Calculated properties

[optB88-vdW] cubic LiAg2Sn in Fm-3m, cell parameters taken from LiPd2Sn: computed electronic band gap = 0.0 eV